Simulation summary

Calculations on Cd2Mg2S3Se [Pmm2] with B3LYP yield a calculated electronic band gap of 3.20 eV.
With HSE06 hybrid DFT, we obtain for an ultrathin sheet of BrPZn2 (remark: doubtful) an electron affinity (EA) of 3.52 eV.
Calculations on CoS2 [Pa-3] (at 3 GPa) with HSE06 hybrid DFT yield a magnetization M of 0.33 Bohr magnetons per atom. Measurements on CoS2 (Pa-3) at ambient pressure find a saturation moment per atom of 0.28 μB (ground state).
With revPBE, we obtain for Ge2TiV [Immm] a mean density of states in a window of roughly ±0.4 eV centred on EF of 0.668 states/eV per atom.
Calculations on Ta4Cr2N3 [C2/m] with r2SCAN meta-GGA (remark: doubtful: it includes the strain energy of another functional's geometry) yield an E_form of -0.76 eV atom⁻¹.
With DFT (PBE), we obtain for Al3MnY [Pnma] an E_form of -0.34 eV atom⁻¹.
Calculations on L12 Pt3In [Pm-3m] with r2SCAN meta-GGA yield a mean Fermi speed of 4.101 10⁵ m/s, a Voigt–Reuss–Hill shear modulus of 71.37 GPa, a Young's modulus (Voigt–Reuss–Hill average) of 193.3 GPa, an elastic tensor component C11 of 288.7 GPa, an elastic tensor component C12 of 187.2 GPa and an elastic tensor component C44 of 89.66 GPa.
With PBE+U, we obtain for Co3K2O4 [C2/c] a cell parameter a of 14.94 angstrom, a unit-cell parameter b of 6.455 angstrom, a lattice parameter c of 5.763 angstrom and a lattice parameter β (conventional cell) of 103.5 deg.
Calculations on C4Si2Ta3Ti3 [P3m1] ((10-10) biaxial strain, ε = +4.5%) with DFT (PBEsol) (remark: doubtful: the average over energy may be far from the value at the Fermi level itself, and can even change the other way) yield a mean density of states in a window of roughly ±0.4 eV centred on EF of 0.384 states/eV per atom.
With r2SCAN meta-GGA, we obtain for ordered Ta0.5Nb0.5N [P3m1] (under 5 GPa pressure) a cell parameter a of 3.128 angstrom, a lattice parameter c of 18.12 angstrom, a crystal density of 9.790 g cm⁻³, a mean NN distance of 1.962 angstrom, a d_min(N–first shell) of 1.950 angstrom and a longest N bond length in the first coordination shell of 2.107 angstrom.
With DFT (PBE), we obtain for AlCr4CuTe8 [F-43m] a lowest optical phonon frequency at Γ (imaginary shown as negative) of 69.02 cm-1.
Calculations on CGe3 [Pmn2_1] with DFT (PBE) yield a polycrystalline transverse sound velocity of 3.570 km/s and an elastic-constant Debye temperature TD of 449.8 K.